DFT results

Na2ZnMnCl6 (space group R3, No. 146) by HSE06 -> calculated band gap 4.2 eV